Calculated properties

PET-MAD-S 1.6+D3(BJ) (machine-learned potential) predicts that CsTlCu2I4 [I222] (remark: without LO-TO splitting) has a top zone-centre optical mode of 264 cm^-1. PBEsol predicts that CuSnCl3 [Pm] (remark: without LO-TO splitting) has a top zone-centre optical mode of 269 cm^-1.